At the optB88-vdW level, a BaCa2P2(10-11) slab (space group P-3m1, trigonal) (3.6 Å thin film) shows a calculated bandgap energy of 1.16 eV. According to GGA-PBEsol, a neutral vanadium vacancy defect in a sheet of CdI4V (36-atom supercell) has a work function Φ of 5.11 eV. According to PET-OMat-S (machine-learned potential), an ordered InCl0.6I0.4(010) slab (space group C2/m, monoclinic) (9.5 Å thin film) has a surface formation energy of 0.07 J m-2. According to HSE, the (110) surface of cubic BaF2 (space group Fm-3m) (10.9 Å film) has a surface formation energy of 0.44 J m-2. Measurements on BaF2 (fluorite, Fm-3m) find a surface energy of 0.28 J/m² (controlled cleavage). According to GGA-PBEsol, Bi2CTi6 (space group I4/mmm, tetragonal) (remark: without LO-TO splitting) has a highest-frequency Γ mode without LO–TO splitting of 562 cm^-1. According to HSE, a HfN5Ti2V2(110) slab (space group I4/mmm, tetragonal) (8.5 Å thin film) has an electronic DOS in a window of about ±0.2 eV centered on the Fermi energy of 0.362 states/eV per atom. At the BEEF-vdW level, an Al3Nb2Pt(10-10) slab (space group P63/mmc, hexagonal) (13.5 Å thin film) shows a work function Φ of 4.15 eV. At the r2SCAN+rVV10 level, Zr substituting for Al in WAlO4 (space group C2/m) (1 in 6) (remark: doubtful: the cell's symmetry or starting geometry may have kept it from a lower structure) shows a total spin moment m_s of the cell of 1 Bohr magnetons and a maximum local spin moment of 0.518 Bohr magnetons. According to r²SCAN, a copper atom occupying an iron lattice site in cubic BaFeO3 (1-in-7 replacement) (remark: doubtful) has a total spin moment m_s of the cell of 21 Bohr magnetons. According to r2SCAN+SOC, a neutral carbon interstitial in Mo12PtSi3 (space group Pmmm, orthorhombic) (32-atom cell, μ_i = μ_i(pure element)) (remark: doubtful: it includes the strain energy of another functional's geometry) has a ΔE_f of 2.99 eV. According to r2SCAN+rVV10, a neutral barium vacancy defect in Ba2Ge3Mg6 (space group P31m, trigonal) (33-atom supercell) has an electronic DOS in a window of about ±0.4 eV centered on the Fermi energy of 0.353 states/eV per atom. At the GGA-PBEsol level, a neutral In-on-Ag antisite in Ca2AgIn (space group Fm-3m) (32-atom cell, from the pure elements) shows a ΔE_f of -0.54 eV.